Simulation summary

Within HSE06, the CaNi2In2 (110) surface (C2/m, No. 12) (11.1 Å thick film) (remark: doubtful: it includes the strain energy of another functional's geometry) is found to have a surface energy of 1.0 J/m².
the SrIrPdGa2 (100) surface (P4/nmm, No. 129) (6.5 Å thick film) was studied in PET-OMat-S (machine-learned potential), where its surface energy equals 0.9 J/m².